## wurtzite gallium(III) nitride [P6_3mc, No. 186], substitutional aluminum impurity at the gallium site complexed with a substitutional zinc impurity at the gallium site, charge 0, spin 1/2, about C1 symmetry, nucleus: Ga with 4 N at 1.93 to 1.96 Å, 1.95 Å from the atom with the most spin, the highest in isotropic coupling's size of 3 such
HSE06 results
remark: the isotropic part lacks core polarization
Fermi contact term for ⁶⁹Ga: -89.9 MHz
⁶⁹Ga anisotropic hyperfine parameter b (A∥ = a + 2b): 1.50 MHz